Task: estimate the r2SCAN+U result for Ag2CdNiO4 (P2/c, monoclinic).
Answer: magnetic moment per atom 0.0 Bohr magnetons per atom

Q: What does r²SCAN give for Ti2InP (P6_3/mmc, hexagonal)?
A: The magnetic moment per atom is 0.0 Bohr magnetons per atom.

Q: What does HSE06+D3 give for hexagonal zinc sulfide?
A: The magnetic moment per atom is 0.0 Bohr magnetons per atom.

Q: What does r²SCAN give for SrYZr2N4 (R-3m, rhombohedral)?
A: The magnetic moment per atom is 0.0 Bohr magnetons per atom.

Q: What does r²SCAN give for G-neodymium disilicate (remark: 4f moments left out)?
A: The magnetic moment per atom is 0.0 Bohr magnetons per atom.

Q: What does r²SCAN give for CrB-type zirconium monosilicide?
A: The magnetic moment per atom is 0.0 Bohr magnetons per atom.

Q: What does r²SCAN give for SiSe2 (silicon diselenide) (I-42d, tetragonal)?
A: The magnetic moment per atom is 0.0 Bohr magnetons per atom.

Q: What does HSE give for Sc(C2H3O3N2)(OH)F (P-1, triclinic)?
A: The magnetic moment per atom is 0.0 Bohr magnetons per atom.

Q: What does r2SCAN+rVV10 give for MnZnAl3Sb3Te2 (R3m)?
A: The magnetic moment per atom is 0.0 Bohr magnetons per atom.

Task: estimate the r2SCAN+rVV10 result for BeCN2 (Amm2, orthorhombic).
Answer: magnetic moment per atom 0.0 Bohr magnetons per atom

Task: estimate the GGA-PBEsol result for Cs2Pd (Fm-3m, cubic).
Answer: magnetic moment per atom 0.0 Bohr magnetons per atom

Task: estimate the r2SCAN+U result for MoReO6 (Fm-3m, cubic).
Answer: magnetic moment per atom 0.0 Bohr magnetons per atom

Task: estimate the HSE result for Ba2MgTeO6 (Fm-3m).
Answer: magnetic moment per atom 0.0 Bohr magnetons per atom

Task: estimate the r²SCAN result for Ca5Al2P6 (Pbam).
Answer: magnetic moment per atom 0.0 Bohr magnetons per atom

Q: What does vdW-DF3-opt2 give for Y2AsBr2 (P6_3/mmc, hexagonal)?
A: The magnetic moment per atom is 0.0 Bohr magnetons per atom.

Q: What does r²SCAN give for Zr2Ti2Mo (R-3m, rhombohedral)?
A: The magnetic moment per atom is 0.0 Bohr magnetons per atom.

Q: What does r²SCAN give for Ca3Y2Cu5O10 (P4/mmm, tetragonal) (remark: the magnetic order is undecided)?
A: The magnetic moment per atom is 0.0 Bohr magnetons per atom.

Q: What does r²SCAN give for Ti3Po2O10 (Pbcn, orthorhombic)?
A: The magnetic moment per atom is 0.0 Bohr magnetons per atom.

Task: estimate the r²SCAN result for Be4SiO6 (C222).
Answer: magnetic moment per atom 0.0 Bohr magnetons per atom

Task: estimate the r2SCAN+rVV10 result for BaWO3 (Pm-3m).
Answer: magnetic moment per atom 0.0 Bohr magnetons per atom

Q: What does r2SCAN+U give for Ca5Mg4V6O24 (I4_122, tetragonal)?
A: The magnetic moment per atom is 0.0 Bohr magnetons per atom.

Task: estimate the HSEsol result for CdAlSiAs3 (I-42d, tetragonal).
Answer: magnetic moment per atom 0.0 Bohr magnetons per atom

Q: What does r2SCAN+rVV10 give for CuCrS2 (P21/m)?
A: The magnetic moment per atom is 0.0 Bohr magnetons per atom.

Q: What does HSE06+D3 give for AgAlP2S6 (P2/c, monoclinic)?
A: The magnetic moment per atom is 0.0 Bohr magnetons per atom.

Task: estimate the HSE result for Mg4ZnS5 (R3m).
Answer: magnetic moment per atom 0.0 Bohr magnetons per atom

Q: What does r²SCAN give for MgNiSc6O12 (R-3)?
A: The magnetic moment per atom is 0.0 Bohr magnetons per atom.

Task: estimate the r²SCAN result for ScHf2ZrC3N (R3m).
Answer: magnetic moment per atom 0.0 Bohr magnetons per atom

Q: What does r2SCAN+U give for KMnFeO4 (P21/m) (remark: the magnetic order is undecided)?
A: The magnetic moment per atom is 0.3 Bohr magnetons per atom.

Task: estimate the r2SCAN+rVV10 result for Ag2Ga2Te3Se (C2, monoclinic).
Answer: magnetic moment per atom 0.0 Bohr magnetons per atom

Task: estimate the r²SCAN result for YNiCu4 (P-6m2, hexagonal).
Answer: magnetic moment per atom 0.0 Bohr magnetons per atom

Q: What does r²SCAN give for Li2Ba3ZrSi2O8(SO4)2 (P-3, trigonal)?
A: The magnetic moment per atom is 0.0 Bohr magnetons per atom.

Task: estimate the r²SCAN result for Rb3MgTiBr9 (P-31m, trigonal).
Answer: magnetic moment per atom 0.0 Bohr magnetons per atom